Computed values

We ran r²SCAN on Be on Ga's site next to Sn on Ga's site in zinc-blende GaAs in F-43m (charge 0, atom: As with 1 Be at 2.30 Å, 2 Ga at 2.46 Å and 1 Sn at 2.60 Å, 2.3 Å from the defect) and found that its ground-state partial charge on arsenic from Bader analysis is -0.86 e and its Bader charge difference Δq of As (defective minus pristine crystal) is -0.19 e.